| crystal | system | method | remark | result |
|---|---|---|---|---|
| methylated amorphous SiO2 (a model of SiOCH), with 2.8 Si-CH3 and 1.4 OH per nm² | reaction O-H* + Hf(NEtMe)4 → O-Hf(NEtMe)3* + HNEtMe (Hf(NEtMe)4 = tetrakis(ethylmethylamido)hafnium), 1.45 nm² cell, gas at 10 Pa | transition-state theory on ωB97M-V//r2SCAN+rVV10 | not checked against measurements; an upper limit; one patch of a glass that a learned potential made; the slab may have a lower form | activation energy from the local Arrhenius slope for gaseous product desorption at 250 °C 1.01 eV; log10 k in s⁻¹ for the product desorption step at 250 °C 7.8 |
| a-Al2O3 (7.2 OH/nm²) | reaction [C4H10O3P]* + Mo(cht)(CO)3 → [C4H10O3P]Mo(cht)(CO)2* + CO (Mo(cht)(CO)3 = tricarbonyl(cycloheptatriene)molybdenum) at a full inhibitor layer of butylphosphonic acid (bound by BuPO3H2 + OH* → PC4H10O3* + H2O; 5.4 per nm²), less one molecule per cell,, A = 1.11 nm², P = 10 Pa | transition-state theory on ωB97M-V//r2SCAN+rVV10 | not checked against measurements; one patch of a glass that a learned potential made; the reference layer relaxed to a lower form; the separated products may be too high; the slab has a lower form; with estimated vibrations | activation energy from the local Arrhenius slope for gaseous product desorption at 250 °C 0.45 eV; log10 k in s⁻¹ for the product desorption step at 250 °C 11.5 |
| clean TiN(100) | reaction [C2H3O2]* + Mo(C6H6)2 → [C2H3O2]Mo(C6H6)* + C6H6 at a full inhibitor layer of acetic acid (bound by AcOH → C2H3O2* + ½ H2; 5.6 per nm²), A = 1.78 nm², P = 10 Pa | transition-state theory on optB88-vdW//r2SCAN+rVV10 | not checked against measurements; with estimated vibrations | activation energy from the local Arrhenius slope for gaseous product desorption at 250 °C 0.61 eV; log10 k in s⁻¹ for the product desorption step at 250 °C 10.0 |
| β-Si3N4(0001) slab carrying 6.0 OH and 6.0 NH surface groups per nm² | reaction OH* + Hacac → acac* + H2O (Hacac = acetylacetone (enol)), A = 1.50 nm², P = 10 Pa | transition-state theory on ωB97M-V//r2SCAN+rVV10 | not checked against measurements; the slab has a lower form | activation energy from the local Arrhenius slope for gaseous product desorption at 250 °C 0.33 eV; log10 k in s⁻¹ for the product desorption step at 250 °C 12.6 |
| amorphous HfO2 with 6.7 OH per nm² | reaction OH* + iPrOH → OiPr* + H2O (iPrOH = isopropanol), 1.19 nm² cell, gas at 10 Pa | transition-state theory on optB88-vdW//r2SCAN+rVV10 | not checked against measurements; one patch of a glass that a learned potential made | activation energy from the local Arrhenius slope for gaseous product desorption at 250 °C 0.85 eV; log10 k in s⁻¹ for the product desorption step at 250 °C 7.9 |
| silicon (100) surface, 2×1 dimer reconstruction, with one hydrogen atom on each dimer atom | reaction [C4H9O3P]H* + Ru(EtCp)2 → [C4H9O3P]Ru(EtCp)* + EtCpH (Ru(EtCp)2 = bis(ethylcyclopentadienyl)ruthenium) at a full inhibitor layer of butylphosphonic acid (bound by BuPO3H2 + H* → PC4H10O3* + H2; 5.1 per nm²), less one molecule per cell,, A = 1.18 nm², P = 10 Pa | transition-state theory on r2SCAN+rVV10 | not checked against measurements; with estimated vibrations | activation energy from the local Arrhenius slope for gaseous product desorption at 250 °C 1.05 eV; log10 of the frequency factor for desorption of the gaseous product in s⁻¹ at 250 °C 17.7; log10 k in s⁻¹ for the product desorption step at 250 °C 7.6 |
| a-Ta2O5 (4.7 OH/nm²) | reaction O-H* + SiMe3(NMe2) → O-SiMe3* + HNMe2 (SiMe3(NMe2) = (dimethylamino)trimethylsilane), A = 1.27 nm², P = 10 Pa | transition-state theory on rev-vdW-DF2//r2SCAN+rVV10 | not checked against measurements; one patch of a glass that a learned potential made; the slab has a lower form; with estimated vibrations | activation energy from the local Arrhenius slope for gaseous product desorption at 250 °C 0.25 eV; log10 k in s⁻¹ for the product desorption step at 250 °C 12.8 |
| Cu2O(100) with 5.6 bridging OH/nm² (model of native copper oxide) | reaction O-H* + MoF6 → O-MoF5* + HF, A = 1.43 nm², P = 10 Pa | transition-state theory on r2SCAN+rVV10 | not checked against measurements; a structure isn't fully relaxed | activation energy from the local Arrhenius slope for gaseous product desorption at 250 °C 0.67 eV; log10 of the frequency factor for desorption of the gaseous product in s⁻¹ at 250 °C 15.0; log10 k in s⁻¹ for the product desorption step at 250 °C 8.5 |
| a-Si2N2O (NH2: 1.7 nm⁻², OH: 3.4 nm⁻², NH: 3.4 nm⁻²) | reaction O-H* + SiHCl3 → O-SiHCl2* + HCl, A = 1.18 nm², P = 10 Pa | transition-state theory on ωB97M-V//r2SCAN+rVV10 | not checked against measurements; its edge-sharing tetrahedra may be unusually reactive; one patch of a glass that a learned potential made; the adsorbed by-product has given its proton to another atom; the slab has a lower form | activation energy from the local Arrhenius slope for gaseous product desorption at 250 °C 0.57 eV; log10 k in s⁻¹ for the product desorption step at 250 °C 10.6 |
| a-TiO2 (4.1 OH/nm²) | reaction C6H6N* + H2O → aniline + OH* at a full inhibitor layer of aniline (bound by aniline + OH* → C6H6N* + H2O; 2.7 per nm²), A = 1.46 nm², P = 10 Pa | transition-state theory on rev-vdW-DF2//r2SCAN+rVV10 | r2SCAN+rVV10 missed its lab check on layers' densities and losses; one patch of a glass that a learned potential made | activation energy from the local Arrhenius slope for gaseous product desorption at 250 °C 0.63 eV; log10 k in s⁻¹ for the product desorption step at 250 °C 12.1 |
| wurtzite CoO(0001) with 5.7 bridging OH per nm² (a model of cobalt's native oxide) | reaction Ru(tmm)(CO)3 → C7H5O3Ru* + H* (by C-H scission, and then H2O leaves to the gas; Ru(tmm)(CO)3 = tricarbonyl(trimethylenemethane)ruthenium) at a full inhibitor layer of acetylacetone (enol) (bound by Hacac + OH* → C5H7O2* + H2O; 2.8 per nm²), less one molecule per cell,, 1.40 nm² cell, gas at 10 Pa | transition-state theory on optB88-vdW//r2SCAN+rVV10 | not checked against measurements; other bonds change too; this method nearly closes the oxide's gap; with estimated vibrations | activation energy from the local Arrhenius slope for gaseous product desorption at 250 °C 0.70 eV; log10 k in s⁻¹ for the product desorption step at 250 °C 10.0 |
| AlN(0001) with three NH2 and one NH3 per four surface Al atoms | reaction N-H* + Hf(MeCp)2Me(OMe) → N-Hf(MeCp)2(OMe)* + CH4 (Hf(MeCp)2Me(OMe) = methoxo(methyl)bis(methylcyclopentadienyl)hafnium), A = 1.00 nm², P = 10 Pa | transition-state theory on HSE06-D3(BJ)//r2SCAN+rVV10 | not checked against measurements; the polar slab has an unscreened field | activation energy from the local Arrhenius slope for gaseous product desorption at 250 °C 0.15 eV; log10 k in s⁻¹ for the product desorption step at 250 °C 11.9 |